Computed values

LaTiOSe2 (space group C2/m, no. 12) was studied in r2SCAN meta-GGA, where its quadrupole coupling size (O) equals 0.310 MHz and its highest NQR line (O) equals 0.086 MHz.

BaIn8 (space group I4/mmm, no. 139) was studied in r2SCAN meta-GGA, where its interband ε2 (0.5 eV) equals 106, its interband ε2 (0.75 eV) equals 82, its interband ε2 (1 eV) equals 71, its interband ε2 (1.25 eV) equals 66, its interband ε2 (1.5 eV) equals 54 and its interband ε2 (2 eV) equals 27.

Within r²SCAN+rVV10, PtSe2Cl2 (space group C2/m, no. 12) is found to have a field gradient Vzz (Se) of 30.0 ×10²¹ V/m², a field gradient's asymmetry (Se) of 0.45, a field gradient Vzz (Cl) of 27.7 ×10²¹ V/m², a field gradient's asymmetry (Cl) of 0.09, a quadrupole coupling size (Cl) of 54.7 MHz and a highest NQR line (Cl) of 27.4 MHz.

NbFe4Ni (space group F-43m, no. 216) was studied in r²SCAN + SOC, where its orbital moments (spins along a, Nb) equals -0.030 μB, its orbital moments (spins along a, Fe) equals 0.046 μB and its orbital moments (spins along a, Ni) equals 0.085 μB.